Relaxed structures from a DFT study of interstitial Be at the threading mixed (a+c) dislocation in GaN (P63mc)

They can include metastable forms and reference structures, such as a clean host or a free molecule. Learned potentials proposed many of the starting structures, and made any amorphous part.

The defect in the dipole's cell (BeGa336N336, charge +1, net moment 1 μB), relaxed in r2SCAN:
673
Lattice="19.2073 -19.3712 2.4399 18.9034 19.3712 -3.2153 0 0 10.3674" pbc="T T T"
N 13.779 12.057 -2.018
N 21.728 9.211 -1.762
N 17.011 11.972 -1.79
N 23.363 11.991 -1.776
N 20.21 11.974 -1.719
N 15.669 14.804 -1.696
N 18.824 14.752 -1.6
N 21.974 14.758 -1.605
Ga 28.04 7.456 -1.521
Ga 13.708 10.151 -1.48
Ga 26.458 10.166 -1.373
N 20.677 17.536 -1.393
N 17.527 17.562 -1.381
Ga 15.306 7.285 -1.346
Ga 26.62 4.714 -1.152
Ga 24.918 7.423 -1.209
Ga 16.926 10.1 -1.219
Ga 23.316 10.156 -1.169
Ga 15.421 12.926 -1.206
Ga 24.959 12.919 -1.173
Ga 18.558 7.342 -1.12
Ga 21.764 7.387 -1.081
Ga 20.139 10.124 -1.119
Ga 18.629 12.887 -1.069
Ga 21.81 12.904 -1.059
Ga 23.499 4.656 -0.958
Ga 20.328 4.613 -0.921
Ga 17.281 15.687 -0.923
Ga 20.43 15.672 -0.893
Ga 28.614 2.06 -0.823
Ga 22.273 1.875 -0.668
Ga 25.421 1.945 -0.741
Ga 19.139 18.452 -0.668
Ga 35.346 0.959 -0.602
Ga 32.165 1.211 -0.627
Ga 19.12 1.829 -0.643
N 32.608 4.813 -0.395
N 7.088 4.653 -0.267
Ga 12.846 0.547 -0.127
Ga 34.171 3.76 -0.116
N 10.362 4.59 -0.093
Ga 9.888 0.852 0.041
N 8.868 7.413 -0.045
Ga 3.585 0.926 0.073
Ga 6.745 0.922 0.055
N 10.537 10.229 0.141
N 29.532 4.831 0.24
Ga 16.766 -3.797 0.296
Ga 5.453 3.704 0.276
Ga 8.662 3.676 0.347
N 12.126 7.334 0.258
N 13.734 4.411 0.43
N 27.974 7.484 0.42
Ga 7.213 6.481 0.464
N 13.754 10.146 0.496
Ga 11.933 3.584 0.575
Ga 31.197 4.212 0.644
N 15.341 7.274 0.627
N 26.41 10.19 0.571
N 12.198 -4.772 0.718
N 31.726 -4.355 0.695
Ga 10.43 6.424 0.666
N 24.895 7.418 0.737
N 16.94 10.109 0.747
Ga 15.39 -6.588 0.817
N 26.593 4.691 0.791
N 18.575 7.326 0.842
N 20.133 10.13 0.838
N 23.29 10.167 0.781
N 15.419 12.95 0.769
N 24.909 12.952 0.775
N 10.646 -7.438 0.877
Ga 31.393 -6.288 0.935
N 17.124 4.505 0.931
Ga 29.597 6.637 0.87
N 21.765 7.374 0.872
Ga 12.087 9.205 0.923
N 18.611 12.912 0.891
N 21.776 12.929 0.894
N 20.357 4.581 1.038
N 23.516 4.627 0.993
N 17.239 15.726 1.041
N 33.608 -1.677 1.071
N 28.722 2.007 1.141
Ga 13.678 6.292 1.053
Ga 28.02 9.286 1.054
N 20.381 15.709 1.063
N 7.563 -7.387 1.238
Ga 13.838 -4.058 1.175
Be 30.654 -3.208 1.233
N 30.605 -1.47 1.182
N 25.491 1.891 1.218
Ga 15.307 9.148 1.25
Ga 13.775 11.962 1.214
Ga 12.277 -6.581 1.325
N 9.235 -4.664 1.269
N 32.163 1.231 1.336
N 15.998 1.65 1.343
N 19.153 1.785 1.315
N 22.318 1.839 1.289
Ga 26.503 6.536 1.3
Ga 24.889 9.25 1.342
N 19.083 18.495 1.285
Ga 33.383 -3.564 1.413
N 35.367 1.014 1.358
Ga 28.188 3.841 1.371
Ga 16.962 6.392 1.425
Ga 18.535 9.187 1.44
Ga 16.99 11.957 1.428
Ga 10.696 -9.237 1.491
N 6.186 -4.606 1.509
N 27.337 -0.79 1.488
Ga 23.373 6.482 1.512
Ga 21.734 9.221 1.47
Ga 20.195 11.967 1.509
Ga 23.364 11.99 1.458
N 29.128 -3.546 1.609
N 11.204 -1.979 1.561
N 21.047 -0.958 1.618
N 24.202 -0.912 1.552
Ga 15.582 3.522 1.579
Ga 20.197 6.446 1.554
Ga 18.792 14.735 1.633
Ga 21.951 14.745 1.629
Ga 15.635 14.772 1.557
N 8.073 -1.843 1.693
N 14.751 -1.357 1.693
N 17.878 -1.05 1.699
Ga 18.799 3.654 1.735
Ga 21.988 3.701 1.747
Ga 25.125 3.744 1.653
Ga 9.173 -6.5 1.779
Ga 10.836 -3.817 1.848
N 4.925 -1.827 1.781
Ga 35.217 -0.867 1.801
N 12.827 0.58 1.802
N 34.121 3.81 1.82
Ga 17.486 17.537 1.85
Ga 20.645 17.516 1.838
N 22.964 -3.705 1.879
N 26.126 -3.663 1.861
Ga 32.135 -0.662 1.886
Ga 27.161 1.077 1.932
N 19.833 -3.746 1.982
N 3.611 0.95 2.028
N 6.77 0.95 2.009
N 9.902 0.894 1.992
Ga 20.786 0.915 2.044
Ga 23.953 0.96 1.99
N 23.073 -14.724 2.133
N 24.791 -6.465 2.114
Ga 7.786 -3.701 2.143
Ga 17.652 0.837 2.086
Ga 30.491 1.902 2.119
Ga 33.838 1.949 2.133
N 19.9 -14.728 2.199
N 23.258 -9.232 2.241
N 21.6 -6.492 2.151
N 16.748 -3.879 2.231
Ga 28.925 -1.704 2.154
Ga 14.648 0.585 2.243
N 5.478 3.73 2.235
N 21.625 -11.986 2.266
N 24.826 -11.969 2.254
N 20.082 -9.256 2.34
N 26.479 -9.205 2.311
N 18.459 -6.54 2.346
N 28.04 -6.433 2.269
Ga 4.669 -3.686 2.278
Ga 22.675 -1.834 2.322
Ga 25.831 -1.776 2.261
N 8.693 3.713 2.309
N 16.779 -14.675 2.39
N 18.469 -11.98 2.425
Ga 19.524 -1.881 2.405
Ga 12.875 -1.391 2.401
Ga 9.715 -0.992 2.391
N 7.238 6.502 2.425
Ga 16.373 -2.033 2.516
Ga 3.384 -0.916 2.517
Ga 6.543 -0.921 2.467
N 11.965 3.613 2.533
N 31.047 3.78 2.458
Ga 19.624 -18.452 2.554
N 16.934 -9.258 2.602
Ga 21.442 -4.626 2.643
Ga 24.586 -4.586 2.583
Ga 27.816 -4.526 2.589
N 10.467 6.447 2.633
Ga 21.483 -15.683 2.737
N 15.347 -11.93 2.738
Ga 11.566 1.713 2.722
Ga 8.394 1.831 2.739
Ga 5.227 1.86 2.729
Ga 18.342 -15.685 2.848
Ga 23.214 -7.375 2.806
N 15.333 -6.56 2.755
Ga 18.36 -4.686 2.83
Ga 2.062 1.85 2.755
N 29.546 6.541 2.807
Ga 20.061 -12.925 2.94
Ga 23.222 -12.907 2.856
Ga 21.687 -10.158 2.924
Ga 24.864 -10.126 2.903
Ga 20.07 -7.417 2.923
Ga 26.416 -7.333 2.859
N 31.424 -6.361 2.892
Ga 32.692 4.66 2.87
N 12.121 9.215 2.897
N 13.788 -9.24 2.999
N 13.72 -3.773 2.992
Ga 7.107 4.627 2.955
N 13.735 6.309 3.031
N 27.974 9.244 2.994
Ga 18.545 -10.171 3.104
Ga 28.084 -10.098 3.051
Ga 10.364 4.546 3.12
Ga 16.938 -12.898 3.172
N 12.21 -11.893 3.191
Ga 16.959 -7.442 3.216
Ga 29.685 -7.268 3.2
N 26.453 6.484 3.243
Ga 8.853 7.397 3.172
N 15.32 9.173 3.22
N 13.736 12.068 3.181
N 12.214 -6.524 3.265
Ga 15.305 -4.722 3.312
N 28.102 3.734 3.317
N 24.862 9.23 3.288
Ga 15.417 -10.137 3.435
N 10.639 -9.204 3.432
N 33.319 -3.544 3.366
N 16.983 6.383 3.389
N 18.542 9.191 3.4
N 21.725 9.213 3.422
Ga 10.49 10.216 3.358
N 16.989 11.987 3.392
N 23.358 11.992 3.408
N 15.532 3.528 3.523
Ga 29.669 4.771 3.514
N 20.186 6.426 3.51
N 23.342 6.449 3.461
Ga 12.081 7.31 3.469
N 20.199 11.98 3.466
N 15.533 14.829 3.513
Ga 13.852 -12.771 3.585
N 25.066 3.686 3.598
N 18.777 14.762 3.591
N 21.957 14.761 3.581
Ga 13.838 -7.443 3.658
N 9.112 -6.458 3.723
Ga 31.868 -4.695 3.734
N 18.761 3.624 3.693
N 21.941 3.658 3.7
Ga 13.76 4.425 3.663
Ga 28.037 7.456 3.667
Ga 13.693 10.153 3.72
N 10.738 -3.731 3.783
N 35.151 -0.826 3.757
N 32.107 -0.62 3.819
Ga 15.304 7.288 3.841
Ga 26.457 10.166 3.812
N 20.659 17.537 3.792
N 17.484 17.565 3.804
Ga 12.269 -10.099 3.858
N 23.886 0.903 3.944
N 27.073 0.989 3.88
N 30.3 1.338 3.931
Ga 12.35 -4.723 3.964
N 17.604 0.793 4.036
N 20.732 0.865 3.997
Ga 26.615 4.713 4.036
Ga 24.917 7.424 3.976
Ga 16.918 10.108 3.966
Ga 23.314 10.157 4.016
Ga 15.385 12.93 3.986
Ga 24.956 12.919 4.011
Ga 10.713 -7.412 4.123
N 7.716 -3.65 4.089
N 28.951 -1.776 4.111
N 33.836 2.055 4.083
Ga 17.079 4.556 4.145
Ga 18.557 7.345 4.064
Ga 21.763 7.386 4.102
Ga 20.135 10.128 4.066
Ga 18.613 12.892 4.118
Ga 21.804 12.906 4.126
N 4.61 -3.644 4.228
N 25.787 -1.839 4.21
N 14.609 0.556 4.175
Ga 23.502 4.65 4.225
N 22.625 -1.889 4.274
Ga 33.522 -1.745 4.304
N 12.82 -1.317 4.336
Ga 20.329 4.612 4.263
Ga 17.213 15.694 4.27
Ga 20.405 15.673 4.293
N 19.473 -1.939 4.359
N 6.481 -0.872 4.422
N 9.654 -0.938 4.35
Ga 25.433 1.92 4.44
Ga 28.581 2.067 4.369
N 19.646 -18.42 4.51
Ga 7.588 -7.381 4.48
Ga 9.265 -4.687 4.514
N 24.574 -4.63 4.535
N 16.37 -2.114 4.465
N 3.326 -0.874 4.471
Ga 19.123 1.827 4.54
Ga 22.279 1.869 4.515
Ga 19.117 18.451 4.516
N 21.395 -4.672 4.593
N 27.862 -4.56 4.568
Ga 30.309 -0.563 4.583
Ga 35.358 0.963 4.587
Ga 32.225 1.197 4.6
Ga 15.976 1.722 4.566
N 21.497 -15.659 4.691
Ga 6.178 -4.619 4.747
Ga 27.31 -0.803 4.711
N 11.502 1.8 4.68
N 2.011 1.89 4.708
N 5.182 1.901 4.683
N 8.354 1.881 4.695
N 18.34 -15.653 4.798
N 23.23 -12.889 4.81
N 23.193 -7.394 4.761
N 26.426 -7.345 4.822
N 18.282 -4.749 4.773
Ga 11.151 -2.066 4.796
Ga 21.023 -0.923 4.846
Ga 24.176 -0.883 4.785
N 32.552 4.748 4.797
N 20.048 -12.91 4.89
N 21.67 -10.158 4.874
N 24.872 -10.121 4.861
N 20.022 -7.442 4.87
Ga 8.041 -1.875 4.921
Ga 14.723 -1.278 4.931
Ga 17.859 -0.991 4.922
N 7.088 4.656 4.918
N 18.503 -10.179 5.049
N 28.116 -10.092 5.019
Ga 4.895 -1.847 5.011
N 16.895 -12.89 5.114
Ga 22.956 -3.677 5.105
Ga 26.143 -3.63 5.059
Ga 12.847 0.547 5.056
Ga 34.164 3.756 5.075
N 10.363 4.593 5.092
N 8.869 7.419 5.141
N 16.885 -7.483 5.159
N 29.736 -7.264 5.172
N 15.185 -4.818 5.249
Ga 19.824 -3.711 5.216
Ga 6.746 0.923 5.239
Ga 9.889 0.852 5.225
Ga 18.107 -17.512 5.268
Ga 24.772 -6.433 5.344
Ga 29.377 -3.533 5.257
Ga 3.587 0.927 5.258
N 10.536 10.25 5.334
Ga 19.953 -14.761 5.434
Ga 23.11 -14.748 5.363
N 15.348 -10.178 5.376
Ga 21.598 -6.467 5.383
N 29.558 4.793 5.444
N 12.126 7.343 5.444
N 13.753 -12.876 5.525
Ga 21.654 -11.995 5.499
Ga 24.835 -11.974 5.48
Ga 23.261 -9.218 5.47
Ga 26.463 -9.189 5.534
Ga 28.006 -6.388 5.475
N 31.384 -4.392 5.51
Ga 16.771 -3.798 5.479
Ga 5.454 3.706 5.46
Ga 8.662 3.677 5.531
Ga 16.846 -14.736 5.626
Ga 20.105 -9.248 5.577
N 13.759 -7.486 5.598
Ga 18.477 -6.515 5.587
N 13.735 4.415 5.615
Ga 7.215 6.484 5.649
N 27.983 7.471 5.604
Ga 18.515 -12.002 5.664
N 13.741 10.185 5.688
N 12.203 -10.144 5.797
Ga 16.976 -9.276 5.846
Ga 11.933 3.586 5.759
Ga 10.431 6.429 5.85
N 15.336 7.287 5.811
N 26.413 10.185 5.755
N 12.198 -4.772 5.901
Ga 31.182 4.058 5.91
N 24.896 7.419 5.921
N 16.937 10.116 5.929
N 15.417 12.955 5.947
Ga 15.396 -11.987 5.986
Ga 15.39 -6.589 6.001
N 26.594 4.691 5.977
N 18.572 7.329 6.025
N 20.131 10.133 6.021
N 23.29 10.167 5.965
N 24.91 12.95 5.959
N 10.646 -7.439 6.061
Ga 31.29 -6.284 6.104
N 17.121 4.509 6.114
Ga 29.607 6.609 6.056
N 21.763 7.377 6.055
Ga 12.087 9.222 6.108
N 18.605 12.913 6.076
N 21.774 12.929 6.078
Ga 13.843 -9.272 6.244
N 20.353 4.584 6.221
N 23.51 4.632 6.174
Ga 13.677 6.299 6.236
Ga 28.023 9.277 6.237
N 17.198 15.726 6.221
N 20.368 15.708 6.246
N 33.502 -1.702 6.254
N 28.638 2.006 6.308
Ga 12.275 -11.933 6.434
N 7.561 -7.387 6.422
Ga 13.839 -4.059 6.358
N 25.453 1.902 6.393
Ga 15.296 9.169 6.429
Ga 13.732 12.052 6.374
Ga 12.277 -6.582 6.51
N 9.233 -4.664 6.453
N 30.282 -0.548 6.511
N 35.356 1.015 6.546
N 32.231 1.307 6.523
N 15.995 1.652 6.527
N 19.147 1.787 6.498
N 22.304 1.842 6.47
Ga 26.504 6.535 6.484
Ga 24.889 9.25 6.526
N 19.079 18.494 6.467
Ga 33.143 -3.576 6.597
N 27.256 -0.777 6.644
Ga 28.187 3.834 6.572
Ga 16.959 6.399 6.607
Ga 18.532 9.191 6.623
Ga 16.979 11.965 6.611
Ga 23.363 11.991 6.642
Ga 10.696 -9.238 6.676
N 6.18 -4.605 6.694
N 11.202 -1.98 6.745
N 24.176 -0.908 6.737
Ga 20.194 6.449 6.737
Ga 23.371 6.485 6.695
Ga 21.732 9.223 6.653
Ga 20.192 11.97 6.693
Ga 15.551 14.779 6.706
N 21.036 -0.957 6.801
Ga 15.579 3.525 6.761
Ga 25.117 3.752 6.833
Ga 18.767 14.739 6.809
Ga 21.944 14.746 6.81
N 8.07 -1.843 6.877
N 14.749 -1.357 6.876
N 17.874 -1.049 6.883
Ga 18.796 3.656 6.918
Ga 21.983 3.703 6.93
Ga 9.173 -6.501 6.964
Ga 10.835 -3.817 7.032
N 26.071 -3.658 7.007
N 4.918 -1.827 6.966
Ga 35.166 -0.869 6.983
Ga 32.099 -0.631 7.049
N 12.825 0.58 6.986
N 34.137 3.841 7.008
Ga 17.481 17.533 7.028
Ga 20.642 17.516 7.019
N 22.948 -3.706 7.058
N 29.117 -3.43 7.101
Ga 27.096 1.078 7.102
N 18.057 -17.466 7.221
N 19.826 -3.747 7.165
N 3.608 0.948 7.212
N 6.768 0.949 7.193
N 9.901 0.894 7.176
Ga 20.776 0.916 7.227
Ga 23.931 0.962 7.173
Ga 30.332 1.404 7.171
N 23.073 -14.723 7.317
N 21.597 -6.494 7.335
N 24.788 -6.465 7.303
Ga 7.783 -3.702 7.327
Ga 28.894 -1.581 7.325
Ga 17.648 0.837 7.269
Ga 33.842 1.989 7.338
N 19.898 -14.728 7.383
N 21.624 -11.987 7.449
N 24.826 -11.968 7.438
N 23.256 -9.233 7.424
N 28.037 -6.42 7.436
N 16.745 -3.88 7.415
Ga 25.801 -1.779 7.437
Ga 14.646 0.586 7.426
N 5.478 3.73 7.418
N 20.079 -9.258 7.524
N 26.479 -9.201 7.494
N 18.455 -6.544 7.53
Ga 4.66 -3.686 7.462
Ga 22.658 -1.836 7.502
N 8.694 3.713 7.493
N 16.769 -14.679 7.57
N 18.464 -11.983 7.608
Ga 19.516 -1.882 7.588
Ga 12.873 -1.39 7.584
Ga 9.713 -0.993 7.575
N 7.241 6.505 7.609
Ga 19.63 -18.45 7.739
Ga 27.705 -4.521 7.734
Ga 16.369 -2.034 7.699
Ga 3.375 -0.917 7.701
Ga 6.539 -0.921 7.651
N 11.965 3.613 7.717
N 31.07 3.753 7.728
N 16.927 -9.267 7.787
Ga 21.431 -4.628 7.825
Ga 24.557 -4.588 7.761
N 10.469 6.449 7.816
Ga 21.482 -15.682 7.921
N 15.327 -11.953 7.926
N 15.331 -6.564 7.939
Ga 11.565 1.713 7.906
Ga 2.059 1.848 7.939
Ga 8.393 1.83 7.922
Ga 5.226 1.86 7.912
Ga 18.339 -15.683 8.033
Ga 23.222 -12.906 8.039
Ga 23.212 -7.379 7.99
Ga 26.422 -7.328 8.045
Ga 18.356 -4.689 8.013
Ga 32.68 4.687 8.041
N 29.546 6.546 7.99
Ga 20.058 -12.925 8.124
Ga 21.685 -10.159 8.107
Ga 24.865 -10.125 8.086
Ga 20.068 -7.419 8.107
N 31.392 -6.232 8.09
Ga 7.108 4.628 8.139
N 12.124 9.223 8.081
Ga 28.087 -10.087 8.237
N 13.784 -9.246 8.183
N 13.719 -3.775 8.175
N 13.734 6.311 8.215
N 27.974 9.245 8.177
Ga 18.542 -10.174 8.288
Ga 10.364 4.547 8.303
Ga 16.933 -12.901 8.356
N 12.203 -11.902 8.372
Ga 16.956 -7.448 8.4
Ga 29.697 -7.221 8.384
N 12.214 -6.526 8.449
N 26.454 6.485 8.427
Ga 8.856 7.402 8.355
N 15.329 9.167 8.4
Ga 15.303 -4.725 8.496
N 28.104 3.73 8.511
N 24.864 9.23 8.471
Ga 10.497 10.237 8.534
Ga 15.407 -10.153 8.618
N 10.64 -9.209 8.616
N 33.177 -3.563 8.564
N 16.984 6.381 8.572
N 23.342 6.452 8.644
N 18.548 9.186 8.583
N 15.531 3.529 8.705
Ga 29.685 4.755 8.664
N 20.187 6.425 8.693
Ga 12.081 7.314 8.651
Ga 13.825 -12.818 8.765
Ga 13.836 -7.448 8.842
N 25.06 3.701 8.779
Ga 13.758 4.426 8.845
N 9.112 -6.46 8.906
N 35.15 -0.827 8.929
N 18.76 3.625 8.876
N 21.939 3.662 8.883
Ga 12.267 -10.11 9.043
Ga 31.474 -4.4 9.047
N 10.737 -3.733 8.966
N 32.131 -0.628 8.971
Ga 12.349 -4.725 9.148
N 23.879 0.916 9.13
N 27.049 1.039 9.066
N 30.279 1.243 9.126
N 17.601 0.795 9.219
N 20.727 0.868 9.181
Ga 10.713 -7.416 9.306
N 7.714 -3.651 9.272
N 28.808 -1.596 9.258
N 33.817 2.057 9.294
Ga 17.079 4.555 9.328
N 4.606 -3.645 9.412
N 25.751 -1.824 9.402
N 14.608 0.557 9.359
N 19.464 -1.937 9.542
N 22.604 -1.886 9.457
Ga 33.526 -1.75 9.482
N 12.819 -1.317 9.519
N 9.654 -0.939 9.534
N 16.366 -2.114 9.649
N 6.48 -0.873 9.606
N 19.641 -18.423 9.694
Ga 7.589 -7.384 9.664
Ga 9.265 -4.688 9.697
N 24.507 -4.632 9.719
N 27.608 -4.612 9.688
N 3.324 -0.875 9.653
Ga 15.973 1.724 9.75
N 21.371 -4.675 9.775
Ga 30.369 -0.695 9.775
N 21.498 -15.661 9.874
N 23.188 -7.399 9.945
Ga 6.176 -4.619 9.93
Ga 27.235 -0.721 9.906
N 11.501 1.799 9.863
N 2.008 1.889 9.892
N 5.18 1.9 9.867
N 8.353 1.88 9.878
N 18.341 -15.653 9.982
N 23.231 -12.891 9.993
N 24.872 -10.123 10.044
N 26.425 -7.353 10.01
N 18.273 -4.749 9.956
Ga 29 -3.393 9.962
Ga 11.15 -2.067 9.979
Ga 21.011 -0.918 10.03
Ga 24.148 -0.872 9.965
N 20.05 -12.91 10.073
N 21.67 -10.159 10.058
N 20.02 -7.442 10.054
Ga 8.041 -1.876 10.104
Ga 14.721 -1.277 10.115
Ga 17.853 -0.989 10.106
N 18.506 -10.175 10.232
N 28.122 -10.082 10.205
Ga 4.894 -1.848 10.194
N 16.904 -12.879 10.298
N 16.885 -7.48 10.341
Ga 22.917 -3.673 10.293
Ga 26.034 -3.62 10.272
N 29.758 -7.209 10.367
N 15.182 -4.817 10.433
Ga 19.811 -3.708 10.401
Ga 18.101 -17.515 10.451
Ga 23.11 -14.749 10.546
Ga 24.765 -6.436 10.522
Ga 19.955 -14.761 10.617
N 15.352 -10.168 10.558
Ga 21.594 -6.467 10.566
N 13.763 -12.848 10.702
Ga 21.655 -11.996 10.683
Ga 24.836 -11.975 10.664
Ga 23.261 -9.221 10.655
Ga 26.462 -9.19 10.717
Ga 27.992 -6.369 10.667
Ga 16.857 -14.722 10.813
Ga 18.521 -11.997 10.848
Ga 20.107 -9.247 10.761
N 13.759 -7.484 10.781
Ga 18.477 -6.514 10.77
N 12.204 -10.14 10.982
Ga 16.979 -9.272 11.028
Ga 15.402 -11.976 11.163
Ga 13.844 -9.271 11.426
Ga 12.275 -11.932 11.614
N 18.049 -17.467 12.405
